{"formula": "(Sc, Cl) co-doped anatase TiO2 (1 Sc_Ti + 1 Cl_O in 16 f.u.)", "case": "lowest arrangement found, stress-free", "xc": "r2SCAN+rVV10", "remark": "this method missed its lab check; the rutile cell can't hold a distortion that may lower it; these methods wrongly put other TiO2 phases below rutile", "ΔE vs. rutile [meV per formula unit]": 29.4}
{"formula": "(Ta, Li) co-doped TiO2 in the α-PbO2 structure (3 Ta and 1 Li on Ti sites per 16 f.u.)", "case": "lowest arrangement found, stress-free", "xc": "HSE06 on r2SCAN+rVV10 geometries", "remark": "the same calculation in r2SCAN+rVV10 missed its lab check; the rutile cell can't hold a distortion that may lower it; these methods wrongly put other TiO2 phases below rutile; the α-PbO2-type cell's phonons weren't tested", "ΔE vs. rutile [meV per formula unit]": -2.5}